Simulation summary

DFT-r2SCAN gives Ba2ReTcO6 (barium rhenium technetium oxide) (P4/mmm) a heat of formation of -2.36 eV per atom. r²SCAN+U predicts that Sr2MnTiO6 (P4/mmm) has a heat of formation of -3.00 eV per atom. DFT-r2SCAN predicts that CaLa4Sb4Te (I4/mmm) has a heat of formation of -1.60 eV per atom. DFT-PBE gives CoAl2CrO6 (cobalt aluminum chromium oxide) (R3) a heat of formation of -2.21 eV per atom. DFT-PBE predicts that Hf2ZrO6 (hafnium zirconium oxide) (P42/mnm) has a heat of formation of -3.41 eV per atom. DFT-r2SCAN gives LiBa3Bi2 intermetallic (I4/mmm) a heat of formation of -1.00 eV per atom. DFT-HSE06 predicts that LaHfN3 (lanthanum hafnium nitride) (Pmmn) has a heat of formation of -1.17 eV per atom. r²SCAN+rVV10 gives K2SnAs2S6 (P-3) a heat of formation of -0.74 eV per atom.